First-principles data

1. Ru (0001), bare, reaction [C2H3N3]* + Ru(tmm)(CO)3 → [C2H3N3]Ru(tmm)(CO)2* + CO (Ru(tmm)(CO)3 = tricarbonyl(trimethylenemethane)ruthenium) at a full inhibitor layer of 1,2,4-triazole (bound by triazole → C2H3N3*; 3.8 per nm²), less one molecule per cell,, surface cell area 1.57 nm²: rev-vdW-DF2//r2SCAN+rVV10 (remark: not checked against measurements; other bonds change too) reaction energy (from the separated reactants to the separated products) -0.90 eV